- initially bare amorphous HfO2, then modified (O replaced by 2 Cl: 7.5 per nm²), recoil ejection of HfCl3 from the surface, kick along the outward normal to the group HfCl3 as a whole, which has 3 Hf-Cl bonds to the surface and whose Hf lies 1.39 Å below the highest atom, 1.19 nm² cell at 0 K, one trajectory after a recoil of 4.456 eV, the departing fragment being the kicked atoms with any ligands that hung on them, less any that have broken away: r2SCAN molecular dynamics (remark: a learned potential made the glass) maximum restoring force on the departing fragment 1.31 eV/Å, elevation gain of the outgoing fragment where the pull-back force peaks 0.69 Å